Crystal & Space group & Case & Theory & Remark & Formation energy with Fermi level in mid gap [eV] \\
\hline
KErO$_{2}$ & R$\bar{3}$m & point defect O$_{\mathrm{i}}$, in the growth that favours it most & r2SCAN with HSE06 band edges & - & 2.38 \\
chalcopyrite zinc tin phosphide & - & point defect Sn$_{\mathrm{Zn}}$, in the growth that favours it most & r2SCAN with HSE06 band edges & - & 0.89 \\
BaLa$_{2}$ZnS$_{5}$ & I4/mcm & point defect La$_{\mathrm{Zn}}$, in the growth that favours it most & r2SCAN with HSE06 band edges & - & 2.30 \\
Cu$_{2}$CdGeTe$_{2}$Se$_{2}$ & Fmm2 & point defect V$_{\mathrm{Se}}$, in the growth that favours it most & r2SCAN+rVV10 with HSE06 band edges & further charges may be stable & 1.74 \\
MoO3 & Pna21 & O vacancy, site 4a at 0.2 0.29 0.46, in the growth that favours it most & r2SCAN with HSE06 band edges & further charges may be stable & -0.84 \\
In$_{2}$SeS$_{2}$ & P$\bar{3}$m1 & point defect V$_{\mathrm{Se}}$, in the growth that favours it most & r2SCAN+rVV10 with HSE06 band edges & further charges may be stable; By its imaginary polar vibration the perfect crystal would distort at 0 K, and these numbers are for the undistorted form & -1.02 \\
NaBr·2H2O & P21/c & Gd on Na's site, in the growth that favours it most & r2SCAN+rVV10 with HSE06 band edges & further charges may be stable & 3.60 \\
Cd2ZnSe2S & Cmc21 & Se vacancy, in the growth that favours it most & r2SCAN+rVV10 with HSE06 band edges & - & 1.33 \\
M-yttrium tantalate & C2/c & point defect Y$_{\mathrm{i}}$, in the growth that favours it most & r2SCAN with HSE06 band edges & - & 2.51 \\
Y$_{4}$GeO$_{8}$ & Pnma & point defect V$_{\mathrm{O}}$, site 4c at 0.12 0.25 0.78, in the growth that favours it most & r2SCAN with HSE06 band edges & further charges may be stable & 1.75 \\
HgCdS$_{2}$ & Pna2$_{1}$ & point defect In$_{\mathrm{Cd}}$, in the growth that favours it most & r2SCAN+rVV10 with HSE06 band edges & - & -0.40 \\
Ga$_{7}$AlP$_{8}$ & F$\bar{4}$3m & point defect Si$_{\mathrm{Al}}$, in the growth that favours it most & r2SCAN with HSE06 band edges & - & 0.16 \\
Rb$_{4}$ThMo$_{4}$O$_{16}$ & C2/c & point defect V$_{\mathrm{Rb}}$, site 8f at 0.23 0.25 0.65, in the growth that favours it most & r2SCAN with HSE06 band edges & - & 0.86 \\
Cu$_{2}$ZnSiTe$_{3}$S & Cm & point defect V$_{\mathrm{Cu}}$, in the growth that favours it most & r2SCAN with HSE06 band edges & - & 0.01 \\
gallium selenide & P$\bar{6}$m2 & point defect V$_{\mathrm{Ga}}$, site 2g at 0 0 0.08, in the growth that favours it most & r2SCAN+rVV10 with HSE06 band edges & further charges may be stable & 1.55 \\
Ba$_{3}$Sb$_{2}$S$_{7}$ & C2/c & point defect F$_{\mathrm{S}}$, site 8f at 0.25 0.1 0.63, in the growth that favours it most & r2SCAN+rVV10 with HSE06 band edges & further charges may be stable & 1.11 \\